Calculated properties

## amorphous InGaZnO4 with a low mass density of 4.75 g cm⁻³, In atom (bonded to 4 O and 1 H; to 5 O without the defect; 1.81 Å from the defect) at interstitial H (charge -1; as H on metal; nearest metals Zn at 1.7 Å, In at 1.8 Å, Zn at 2.9 Å, In at 3.2 Å and Ga at 3.3 Å)
r2SCAN meta-GGA results
remark: such values missed their lab check, which had only other elements; a learned potential made the glass; usually not the lowest form at this charge
C_Q (e²qQ/h) of ¹¹⁵In: 233 MHz
asymmetry parameter of the nuclear quadrupole interaction: 0.87